Calculated properties

crystal & symmetry & case & method & remark & compression modulus [GPa] \\
\hline
rhombohedral Pt3Fe4 & R3 & - & DFT (PBEsol) & - & 220 \\
monoclinic Bi4GeSe3 & P2/c & - & SevenNet-0 (machine-learned potential) & doubtful: it relaxed to a cell whose proportions differ from the given one's by over 8% & 51 \\
Ag6O2ClBr & Cmmm & - & WC & - & 82 \\
orthorhombic WMn2InB4 & Pmmm & - & PET-OMat-S (machine-learned potential) & - & 172 \\
monoclinic LiC2O2 & C2/m & - & DFT (PBEsol) & - & 42 \\
orthorhombic RhSbS & Pmn21 & - & BEEF-vdW & - & 107 \\
tetragonal CoAl5 & P4/mmm & on the lattice of AgAl5 & r2SCAN meta-GGA & - & 64 \\
tetragonal La2SnO2 & I4/mmm & - & HSE06 hybrid DFT & - & 58 \\